First-principles data

BeHg₂STe₂ in P3m1 was studied in r2SCAN, where its formation enthalpy equals -0.15 eV per atom.

Within HSE06, CaCrMnP₂ in I4̄m2 (biaxially strained by -3% in the (100) plane) is found to have a N(E) within ~0.2 eV of EF of 0.315 states/eV per atom, a spin polarization near EF of 25.80 %, a maximum local spin moment of 3.770 μB, a strain energy of 11.33 meV atom⁻¹ and a direction-averaged in-plane stress σip (positive for tension) of -3.423 GPa.

Within PBEsol, KNaSrSn in F-43m is found to have a bulk modulus B of 20 GPa.

Within AM05, NaHSe in P21/m is found to have a polycrystalline transverse sound velocity of 1.619 km/s and a θD^el of 199.7 K.

Within PBE0-1/3, CaSn₃Se₄ in Pm3̄m (remark: doubtful: it includes the strain energy of another functional's geometry) is found to have a mixing energy relative to SnSe and CaSe in the Fm3̄m structure of 69.36 meV atom⁻¹.

AlB₄P₄Sb in I4̄ was studied in PET-OMAD-S (machine-learned potential), where its c44 equals 104.0 GPa, its Poisson's ratio (Voigt–Reuss–Hill average) equals 0.221, its empirically estimated Vickers hardness equals 13.42 GPa, its longitudinal sound velocity vl (polycrystalline) equals 8.193 km/s, its polycrystalline transverse sound velocity equals 4.902 km/s and its θD^el equals 667.1 K.

CsRbCaBr4 in I4mm (on the lattice of CsRbCaCl4) was studied in r2SCAN, where its average nearest-neighbor distance equals 2.889 Å and its mean first-shell distance at the Br site equals 2.727 Å.

Al₂TeSe₄ in I4/m (biaxially strained by +2% in the (001) plane) was studied in PBEsol, where its strain energy equals 2.178 meV atom⁻¹ and its direction-averaged in-plane stress σip (positive for tension) equals 0.718 GPa.

Within PBEsol, Sc3NiCu2 in P4/mmm is found to have an atomic volume of 16.1 A^3/atom.

Within SevenNet-l3i5 (machine-learned potential), Ag3LuBr6 in R3 is found to have a c44 of 2.83 GPa, a Poisson's ratio (Voigt–Reuss–Hill average) of 0.438, a longitudinal sound velocity vl (polycrystalline) of 2.674 km/s, a polycrystalline transverse sound velocity of 0.887 km/s and a θD^el of 97.57 K.

Within LAK, Ta₄WMoPt₂ in Amm2 is found to have a calculated Eg of 0.00 eV.

Cd₂ICl₅ in C2 was studied in HSE06, where its bulk modulus B equals 2 GPa.